Calculated properties

Q: What does AM05 give for CdSiCS(112̄0) [No. 156] (10.0 Å thick film)?
A: The ionization energy is 4.5 eV.